Task: estimate the PBEsol result for RbNa4CuO2Se in P4/mmm.
Answer: static dielectric constant 9.3

In the lab, unstrained ZrO2 (tetragonal, P42/nmc) shows a static permittivity of 26 (ceramic, 298 K, at 100 kHz).
Q: What does r2SCAN give for t-zirconia (+4.5% shear strain between [100] and [001])?
A: The static dielectric constant is 45.7.

Task: estimate the PBEsol result for Cs2K2Mg4Sb3As in I4mm (remark: doubtful).
Answer: static dielectric constant 13.1

Task: estimate the PBEsol result for hexagonal Ca₂IN in No. 194 (+3% biaxial strain in the (10-10) plane, other dimensions held).
Answer: static dielectric constant 17.3

Task: estimate the PBEsol result for monoclinic CaCl₄K₂ in No. 12.
Answer: static dielectric constant 6.6

Q: What does PBEsol give for orthorhombic CsLi₂P in No. 59 (remark: doubtful)?
A: The static dielectric constant is 13.3.

Q: What does PBEsol give for rhombohedral Al₂InN₅Sc₂ in No. 160?
A: The static dielectric constant is 36.2.

Task: estimate the r2SCAN result for triclinic Al₄P₃Sb₂Sc in No. 1.
Answer: static dielectric constant 11.8

Task: estimate the PBEsol result for monoclinic F₂SeTeY₂ in No. 12 (-0.5% biaxial strain in the (010) plane) (remark: doubtful).
Answer: static dielectric constant 20.4

Q: What does PBEsol give for Li4Sn2Se3STe2 in P1?
A: The static dielectric constant is 9.4.

Task: estimate the r2SCAN result for tetragonal CaCu₂S₄Si in No. 121 (+1.6% uniaxial strain along [100], other dimensions held).
Answer: static dielectric constant 10.1

Q: What does LDA give for cubic ordered Na₀.₂₅Li₀.₇₅Br in No. 221?
A: The static dielectric constant is 14.3.